Within RPBE ΔSCF on r2SCAN+rVV10 geometries, a C atom (bonded to 3 H and C; one of 4 alike) of gaseous tetraethoxohafnium (Hf(OEt)4) (isolated molecule) (remark: its lab check passed, but lacked some of these elements) is found to have a core-level C 1s binding energy (from the vacuum level, calibrated to one measured line) of 290.30 eV and a core-level C 1s binding-energy shift (relative to C bonded to 4 H in gaseous CH4) of -0.54 eV.
Within DFT-r2SCAN, PtAl2 (Fm-3m) (fluorite-type structure, in tension along [111], other stresses relaxed) (remark: past the first instability in r2SCAN) is found to have a volume change (at 17.5% tensile strain) of 4.0 %, a volume change (at 20% tensile strain) of 4.5 %, a volume change (at 22.5% tensile strain) of 5.2 %, a volume change (at 25% tensile strain) of 6.2 %, a volume change (at 27.5% tensile strain) of 7.4 % and a volume change (at 30% tensile strain) of 8.8 %.
Within DD-PBE0 on r2SCAN+rVV10 geometries, Sr4Ti3O10:Hf (Ruddlesden-Popper structure, 1 Hf in place of Ti per 2 f.u.) (stress-free, space group C2/m) (remark: not checked against measurements) is found to have a calculated band gap of 3.60 eV.
the NbN/o-HfO2/NbN stack in short circuit ((001)-oriented Pca2_1 film, N-terminated (111) electrodes) (8 cation planes thick, rock-salt NbN strained to fit the film, abrupt single-domain model, polarization counted from cubic fluorite, planes counted from the interface that the polarization points away from) was studied in r2SCAN+rVV10 (remark: not checked against measurements; an electrode reconstructed), where its density of states at the Fermi level in cation plane 7 equals 0.00070 per eV per cation and its density of states at the Fermi level in cation plane 8 equals 0.014 per eV per cation.
An O atom (bonded to 1 Ga and 2 Zn; 3.45 Å from the defect) at an O vacancy holding one H (charge +1; as H on metal; the missing O was bonded to 1 Ga and 3 Zn; nearest metals Ga at 1.8 Å, Zn at 2.1 Å, Zn at 2.3 Å, Zn at 2.8 Å and Zn at 2.9 Å) in amorphous InGaZnO4 cooled from the melt at 270 K/ps was studied in DFT-r2SCAN (remark: such values missed their lab check; a learned potential made the glass), where its quadrupole coupling C_Q of ¹⁷O equals 3.89 MHz and its field-gradient asymmetry η equals 0.59.
Within r2SCAN + Landauer transport, the heterophase boundary joining fcc Ir(111) to C40-structured VSi2(0001) (listed from the bottom up, matched at 3:1 surface cells, strained by up to 2%, close-packed rows parallel) (remark: this method missed its lab check on sharp joins of pure metals; an idealized interface) is found to have a specific resistance of 2.30 fΩ m², a mean electron reflection probability (incident from the lower Ir) of 87.0 %, a mean electron reflection probability (incident from the upper VSi2) of 31.0 % and a Landauer conductance per area of 0.2569 ×10¹⁵ S/m².
Within ωB97M(2)//PBE0-D3(BJ), the gas-phase reaction Ta(NMe2) → Ta + NMe2 (remark: not checked against measurements; spin-orbit coupling is treated only roughly) is found to have a bond dissociation enthalpy at 298 K of 313.9 kJ/mol.
Within r2SCAN+rVV10, the reaction B-O + NH3 → B-NH2 + H-O of one molecule with one B-O bond in borophosphosilicate glass with three B and two P to 14 Si (modelled as Si28B6P4O75) (at one 1.37 Å bond picked for a low transition state, with the attacked B bonded to 3 O, and the leaving O to 1 B and 1 Si at an angle of 144° to the bond, in the product) (remark: the glass is a bond-switching model) is found to have a Bader charge of the attacked B of 2.38 e, a Bader charge of the leaving O of -1.49 e, a Bader charge of the molecule's N of -1.63 e and a Bader charge of the transferred H of 0.64 e.
a shorted FeCAP made of (001)-oriented Pca21 Hf0.5Zr0.5O2 and W(110) electrodes (8 cation planes thick, ordered alloy, bcc W strained to fit the film, abrupt single-domain model, polarization counted from cubic fluorite, with 1/2 F added for each outermost cation at its top interface, polarized toward the top interface, planes counted from the interface that the polarization points away from) was studied in r2SCAN+rVV10 (remark: not checked against measurements), where its mean cation Bader charge in cation plane 1 equals 2.45 e, its mean cation Bader charge in cation plane 2 equals 2.67 e, its mean cation Bader charge in cation plane 3 equals 2.67 e, its mean cation Bader charge in cation plane 4 equals 2.67 e, its mean cation Bader charge in cation plane 5 equals 2.67 e and its mean cation Bader charge in cation plane 6 equals 2.67 e.
The etch step (*Ge)3GeH + HF(g) → (*Ge)3GeF + H2(g) (HF replacing H) on Ge(111) surface with each topmost Ge atom bonded to one H atom (1.25 nm² cell) was studied in r2SCAN+rVV10 (remark: not checked against measurements), where its adsorption energy before reaction (negative if bound) equals -0.17 eV, its reaction energy (from the separated reactants to the separated products) equals -0.40 eV, its reaction energy (from the separated reactants to the adsorbed products, before desorption) equals -0.44 eV and its desorption energy of the gaseous product equals 0.04 eV.
an α-In2Se3-type monolayer of In2S3 in its polar form (the polar form is taken with its fourfold metal below and sixfold above, in an applied vertical field D/ε0, positive upward, atoms held fixed) was studied in DFT (LDA) (remark: not checked against measurements), where its out-of-plane electronic polarizability per area over ε0 (slope of the potential step against the field) equals 7.79 Å.
Pt in place of one W atom in the top plane of the W(100) surface was studied in r2SCAN+rVV10 on rescaled rev-vdW-DF2 geometries (remark: the same calculation in rev-vdW-DF2 missed its lab check on pure metals), where its substitution energy (Pt taken from solid Pt, W returned to solid W) equals -1.38 eV and its segregation energy (from the like site 4.6 Å deep, negative if this site is favored) equals -2.21 eV.